Calculated properties

We ran HSE06 on r2SCAN geometries on a Ga atom (bonded to 4 O; 2.94 Å from the defect) at interstitial H (charge -1; as H on metal; nearest metals In at 1.8 Å, Zn at 2.7 Å, Zn at 2.7 Å, Ga at 2.9 Å and Ga at 3.3 Å) in a-InGaZnO4 (low density, 5.24 g/cc) (remark: such values missed their lab check; a learned potential made the glass; usually not the lowest form at this charge) and found that its quadrupole coupling C_Q of ⁷¹Ga is 20.2 MHz.